{"compound": "OH-terminated m-HfO2(-111) (terminal OH: 2.3 nm⁻², bridging OH: 2.3 nm⁻²)", "system": "O atom (bonded to C and Hf; one of 2 alike) of intact adsorbed Hf(OiPr)4, θ = 0.57 nm⁻²", "method": "HSE06 ΔSCF on r²SCAN+rVV10 geometries", "remark": "not checked against measurements", "core-level O 1s binding-energy shift (relative to O bonded to C and Hf in gaseous Hf(OiPr)4) [eV]": -0.77}
{"compound": "baddeleyite (zirconia)", "system": "substitutional calcium on the zirconium site neighboring a fluorine interstitial defect, charge -3, atom: O with 3 Zr at 1.99 to 2.86 Å, 1 Ca at 2.35 Å, 1 F at 2.39 Å and 1 O at 2.43 Å, 2.3 Å from the defect", "method": "PBEsol ΔSCF on r²SCAN geometries", "remark": "such values missed their lab check", "O 1s XPS chemical shift vs. the equivalent site in the defect-free crystal [eV]": -1.20, "O 1s binding energy minus its site-averaged value in the defect-free lattice [eV]": -1.42}
{"compound": "a-HfO2/a-SiO2 stack", "system": "O atom (bonded to 1 Si at 1.67 Å and 2 Hf at 2.03 to 2.25 Å; 2.9 Å from the defect's centre; 0.2 Å into the amorphous SiO2 from the interface) at an O vacancy with added F (charge +1; 1.2 Å into the amorphous HfO2 from the interface) in a stack", "method": "PBEsol ΔSCF on HSE06 geometries", "remark": "atoms' shifts narrowly missed their lab check; one small model of the interface; includes a wider rearrangement of the stack; includes this model's interface dipole", "ΔBE(O 1s) vs. the interior mean of defect-free amorphous HfO2 [eV]": 1.29, "initial-state O 1s CLS vs. the mean line of the defect-free a-HfO2 interior [eV]": 0.61, "ΔBE(O 1s), final-state component, w.r.t. avg. BE inside defect-free a-HfO2 [eV]": 0.68}